K2Te3 (potassium tritelluride) in Pnma by perturbation theory (r²SCAN) → electronic dielectric constant supplied to AMSET 8.6
Sc2Mg2Co in I4/mmm by r²SCAN+rVV10 → magnetic moment per atom 0.00 μB/atom
Lu2ZrO5 in Cmcm by r2SCAN (remark: with a line 93% as strong at 190 cm⁻¹) → phonon frequency ω of the strongest Raman-active mode with 120 < ω < 400 cm⁻¹ 134 cm^-1
GdFeO3-type YVO3, gap: own, wavelength: 1280, thickness: 30 by r2SCAN → theoretical offset of the absorption edge above Eg 0.11 eV, theoretical Kane energy at the minimum direct band gap 0.04 eV, n(1280 nm) 3.61, double refraction for 1280 nm light 1.119
GdBiTe3 in R3m by r2SCAN → volume per atom 36.2 Å³ per atom
CaTa4O10 in P1 by r2SCAN → lattice contribution to the thermal conductivity at 300 K, maximized over direction (Boltzmann equation, r2SCAN functional) 4.96 W/mK
Hf4BN3 in R-3m, spin-orbit: if heavy by Eliashberg theory (on r²SCAN's linear response, with PBEsol's spin-orbit correction) → Tc (iso. Eliashberg, r2SCAN, incl. any SOC correction) 7.0 K, anisotropic Migdal–Eliashberg critical temperature Tc (r²SCAN, SOC-corrected where applicable) 8.3 K, λ 0.74, Allen–Dynes logarithmic average frequency 22.8 meV, Sommerfeld coefficient γ (r2SCAN, SOC-corrected where applicable) 7.83 mJ/(mol K²), clean-limit London penetration depth (r2SCAN, with any spin-orbit correction) 50 nm
LuAuO2 in R-3m by r2SCAN → formation energy per atom -2.42 eV atom⁻¹